DFT results

[transition-state theory on ωB97M-V//r²SCAN+rVV10] amorphous SiO2 with 4.1 OH per nm², reaction O-[C3H9Si]* + HfCp(NMe2)3 → O-Hf(C5H5)(NMe2)2* + [C3H9Si]NMe2 (HfCp(NMe2)3 = (cyclopentadienyl)tris(dimethylamido)hafnium) at a full inhibitor layer of (dimethylamino)trimethylsilane (bound by SiMe3(NMe2) + H* → SiC3H9* + C2H7N; 2.8 per nm²), less one molecule per cell,, 1.45 nm² cell, gas at 10 Pa (remark: not checked against measurements; one patch of a glass that a learned potential made; the slab has a lower form; with estimated vibrations): log10 of the net rate per site in s⁻¹ at 150 °C, for this reaction in the absence of competing ones = -23.4, log10 of the net rate per site in s⁻¹ at 250 °C, for this reaction in the absence of competing ones = -19.7, log10 of the net rate per site in s⁻¹ at 350 °C, for this reaction in the absence of competing ones = -17.1